Compound & Space group & Functional & Mean atomic volume [Å³ per atom] \\
\hline
Mo5 W1 & Cmmm & r²SCAN & 15.7 \\
In3 K1 Pd2 & P6/mmm & r2SCAN+rVV10 & 24.5 \\
Ge2 Mg1 O5 & Pbam & r²SCAN & 10.1 \\
Mg5 Tl3 & Cmmm & r²SCAN & 23.2 \\
As3 Cu2 Gd2 O1 & P4/nmm & r²SCAN & 17.8 \\
Sc2ZnSi3 & Fmmm & r²SCAN & 16.7 \\
NbTcBe4 & F-43m & r²SCAN & 10.5 \\
DyAgHg & P63/mmc & r²SCAN & 22.3 \\